{"compound": "CsCl-type AlPd", "system": "Pd-site Mn, on 1 of 16 sublattice sites", "method": "r2SCAN-L", "density of states within about 0.4 eV of the Fermi level [states/eV per atom]": 0.363}
{"compound": "MgFeIr2", "space_group": "P4/mmm", "system": "neutral Fe-on-Ir antisite, 32-atom cell", "method": "AM05", "density of states within about 0.4 eV of the Fermi level [states/eV per atom]": 0.927, "spin polarisation near the Fermi level [%]": -1.01, "net spin moment of the cell [μB]": 2.074, "largest spin moment on one atom [μB]": 2.274}
{"compound": "MgZn2V2O8", "space_group": "C2/m", "method": "r2SCAN+D3(BJ)-ATM", "static dielectric constant": 11, "measured": "MgZn2V2O8 (phase not stated): static permittivity = 8.1 (ceramic, microwave frequency)"}
{"compound": "BSe", "space_group": "R3̄m", "system": "sheet, 4 ML", "method": "DFT (LDA)", "ionization energy [eV]": 5.1}
{"compound": "Zr2GaN", "space_group": "R3m", "system": "(11-20) surface, 6.4 Å film", "method": "HISS", "density of states within about 0.2 eV of the Fermi level [states/eV per atom]": 0.528}
{"compound": "Hf₅Te₄(1 0 1) surface", "space_group": "I4/m", "system": "film thickness 14.1 Å", "method": "HSEsol", "remark": "doubtful: it includes the strain energy of another functional's geometry", "surface energy [J/m2]": 1.3}
{"compound": "NiCo₂Rb₂S₄", "space_group": "Fmmm", "system": "Ni-site Au, on 1 of 4 sublattice sites", "method": "DFT-r2SCAN", "net spin moment of the cell [μB]": 9, "largest spin moment on one atom [μB]": 1.072}
{"compound": "famatinite (Cu₃SbS₄)", "system": "Sb-site Ag, on 1 of 4 sublattice sites", "method": "DFT-HSE06", "density of states within about 0.4 eV of the Fermi level [states/eV per atom]": 0.243}